Computed values

Calculations on a C_O-Ga_Si pair in quartz (SiO2) (space group P3221, trigonal) (charge -1, spin 1, about C1 symmetry, nucleus: O with 2 Si at 1.62 to 1.63 Å, 2.75 Å from the atom with the most spin) with r²SCAN on HSE06 geometries (remark: in a test radical the isotropic part was over 25% off the all-electron value) yield an isotropic ¹⁷O hyperfine coupling a of -1.53 MHz and an axial ¹⁷O hyperfine coupling b (A∥ = a + 2b) of -1.87 MHz.